Computed values

Formula  Space group  System  Functional  Remark  Result
amorphous InGaZnO4 of low density (5.24 g/cm³)  -  O atom (bonded to 2 In and 2 Zn; 3.53 Å from the defect) at interstitial H (charge +1; as a hydroxyl; nearest metals Zn at 2.5 Å, Zn at 2.6 Å, Zn at 2.6 Å, In at 2.7 Å and In at 3.2 Å)  HSE06 on r2SCAN geometries  such values missed their lab check; a learned potential made the glass; includes a lasting rearrangement of the glass  oxygen-17 quadrupolar coupling C_Q -1.61 MHz
Lu-doped m-HfO2 (P21/c), 18.8 cat% Lu, with 4.69% compensating O vacancies  -  0 GPa, Hf26Lu6O61 quasirandom supercell, single configuration  r2SCAN+rVV10  not checked against measurements  minimum pseudocubic lattice parameter 5.154 Å; intermediate-length cell edge in the pseudocubic setting 5.183 Å; longest pseudocubic axis 5.301 Å
BiO⁺ formation from gas-phase BiOCl (e⁻ + BiOCl → BiO⁺ + Cl + 2e⁻)  -  -  CCSD(T)//ωB97X-D3(BJ)  not checked against measurements  reaction threshold energy from thermochemistry at 0 K 10.86 eV
monoclinic hafnium oxide  P21/c, #14  N–Si complex (NO–SiHf), charge -1, at a 4-fold site of O, C1 symmetry, local vibrational mode: the 2nd highest of 2  RPBE at r2SCAN's lattice  its lab check passed, but had no case like this; may lie within the host's longitudinal optical band  vibrational frequency in the harmonic approximation 819 1/cm
aqueous half-reaction [CeF(H2O)7]³⁺ + e⁻ ⇌ [CeF(H2O)7]²⁺  -  -  r2SCAN-D4/SMD//B3LYP-D4 with no outer waters and a literature proton hydration energy  the same calculation in ωB97M-V/SMD missed its lab check; the method's mean absolute error on like measurements is 0.26 V; Ce's f orbital was held fixed, which can move it by several kJ/mol  standard reduction potential vs. SHE 1.29 V
gaseous TiH(N(CH3)2)2Cp  -  -  ωB97X-D3(BJ)  -  permanent dipole moment 1.60 D
rutile-phase TiO2 containing 1 Al in place of Ti and 1 F in place of O per 8 formula units  -  energetically preferred among sampled configurations, (110) thin film coherent with RuO2, Cm structure  PBEsol  not checked against measurements  min. optical phonon freq. at Γ (24 atoms/cell, no NAC) 54 1/cm; highest optic-mode wavenumber at the Brillouin-zone centre (cell of 24 atoms, LO–TO splitting omitted) 830 1/cm
gas-phase ion-pair formation e⁻ + AlH2(vinyl) → AlH2⁺ + C2H3⁻ + e⁻  -  -  ωB97M-V//ωB97X-D3(BJ)  not checked against measurements  reaction threshold energy from thermochemistry at 0 K 10.24 eV